compound	symmetry	case	experimental value	theory	remark	result
CuRhF6	R-3	-	-	HSE06	-	largest spin moment on one atom 1.092 μB
monoclinic ordered Sn0.5Ge0.5Se0.125S0.125Te0.75	Pm	-1% biaxial strain in the (001) plane	-	HSE06	-	lattice constant a 7.270 Å; lattice constant b 4.200 Å; lattice constant c 15.04 Å; density 6.014 g/cm³; mean distance to the nearest neighbour 2.838 Å; shortest distance from Sn to its first shell of neighbours 2.693 Å
trigonal ZrP2O6F2	P-3m1	-	-	mBJ	doubtful	hole mass (harmonic mean over directions) 2.946 m_e
triclinic CsBH2F2	P1	-	-	SevenNet-l3i5 (machine-learned potential)	-	volume 18.7 Å³ per atom
orthorhombic CoCuAl2	Cmme	-	-	HSE06	-	lowest optical phonon at the zone centre (negative if imaginary) 107.1 cm⁻¹
monoclinic Sb2AsS2	C2/m	+4.5% biaxial strain in the (100) plane, other dimensions held	-	HSE06+D3	-	computed smallest direct gap 0.914 eV; energy relative to the unstrained cell 25.07 meV/atom; mean in-plane stress, positive in tension 3.378 GPa
monoclinic La3Cu2Sn4	C2/m	+1% biaxial strain in the (100) plane	-	r2SCAN+SOC	-	density of states within about 0.2 eV of the Fermi level 0.424 states/eV per atom
monoclinic Pb3GeSe4	C2/m	-	-	HISS	-	computed band gap 0.50 eV
rhombohedral Mn6Te5S	R32	-	-	PBEsol	not the ground state; without LO-TO splitting	highest zone-center phonon 233 cm⁻¹
Ca2HFBr2	P-4m2	-	-	PBEsol	doubtful: it relaxed to a cell whose proportions differ from the given one's by over 8%	elastic Debye temperature 263.3 K
orthorhombic In6AsSb5	Pmm2	-	-	PET-OMat-S (machine-learned potential)	-	formation energy -0.13 eV per atom
SmNiRuGe2	I-4m2	at 4.5 GPa	-	MVS	-	magnetic moment 1.16 μB per atom
cubic MgTi2O4	Fd-3m	-3.6% biaxial strain in the (111) plane	unstrained MgTi2O4 (spinel, Fd-3m): a = 8.474 Å (normal spinel), density = 4.05 g/cm³ (pycnometry)	r²SCAN	-	lattice constant a 8.371 Å; density 4.184 g/cm³; mean distance to the nearest neighbour 1.952 Å; shortest distance from Ti to its first shell of neighbours 2.024 Å; longest distance from Ti to its first shell of neighbours 2.037 Å; strain normal to the (111) plane 3.772 %
tetragonal Fe5Co2Ni	I4/mmm	-2% biaxial strain in the (001) plane	-	PBEsol	-	density of states within about 0.2 eV of the Fermi level 0.887 states/eV per atom; spin polarisation near the Fermi level -63.49 %; largest spin moment on one atom 2.627 μB; energy relative to the unstrained cell 5.726 meV/atom; mean in-plane stress, positive in tension -3.764 GPa
orthorhombic TiNb2	Cmcm	-2% biaxial strain in the (100) plane	-	r²SCAN	-	volume 17.4 Å³ per atom
tetragonal Mn3Pt12Cu	P4/mmm	-	-	LDA (VWN)	-	magnetic moment 0.78 μB per atom
orthorhombic MgTiN2	Pnma	-	-	SG4	doubtful: it includes the strain energy of another functional's geometry	formation energy -1.31 eV per atom
triclinic VS3	P-1	-	-	r2SCAN+D3(BJ)	-	formation energy -0.87 eV per atom
rhombohedral MgSc2O	R-3m	-	-	HSE06	-	density of states within about 0.2 eV of the Fermi level 0.444 states/eV per atom; mean Fermi velocity 3.922 10⁵ m/s; shear modulus (Hill average) 47.45 GPa; Young's modulus (Hill average) 119.4 GPa; elastic constant C11 185.6 GPa; elastic constant C12 37.00 GPa
cubic Fe7InN2	Fm-3m	-	-	PBEsol+DMFT	-	largest lasting moment of a d shell in the paramagnet 2.691 μB; largest instantaneous moment of a d shell 2.871 μB
HfTiN2H2	P4mm	-	-	r²SCAN	-	volume 10.4 Å³ per atom
tetragonal NbW4Co5	P4/mmm	-	-	HSE06	-	density of states within about 0.2 eV of the Fermi level 0.875 states/eV per atom
GdScCu4	Pnnm	-	-	PBEsol	-	formation energy -0.21 eV per atom
cubic ZrRuFeAl	F-43m	-	-	MACE-MPA-0 (machine-learned potential)	-	shear modulus (Hill average) 88.08 GPa; Young's modulus (Hill average) 223.7 GPa; elastic constant C11 286.8 GPa; elastic constant C12 99.67 GPa; elastic constant C44 84.60 GPa; Poisson's ratio (Hill average) 0.270
tetragonal Sb2InSn	P4/mmm	-1% biaxial strain in the (001) plane	-	r²SCAN	-	mean in-plane stress, positive in tension -1.576 GPa
Cu2ZnGeTe3Se	Cm	Cm order with 50% unlike pairs	-	HSE12s	-	computed band gap 0.43 eV
Sn5Pb4Si3	P3m1	at 0.5 GPa	-	r²SCAN	-	volume 32.7 Å³ per atom
tetragonal Ta4FeIr3	I4/mmm	on the lattice of Hf4FeIr3	-	optB88-vdW	-	computed band gap 0.00 eV
trigonal Sn3SeTe2	P-3m1	-0.5% uniaxial strain along [0001]	-	PBEsol	-	energy relative to the unstrained cell 0.117 meV/atom; uniaxial stress, positive in tension -0.232 GPa
monoclinic C4H9Sb7	P2_1/m	-	-	r2SCAN+D4	doubtful: the cells may differ in a second way, such as a distortion that only some of them made, so their differences needn't come from the stated change	volume 18.6 Å³ per atom
trigonal Ga6P2BiSb3	P3m1	-	-	SevenNet-0 (machine-learned potential)	-	formation energy -0.15 eV per atom
HfSn3S7Se	R3m	-1.6% biaxial strain in the (0001) plane	-	SCAN	-	hole mass (harmonic mean over directions) 0.874 m_e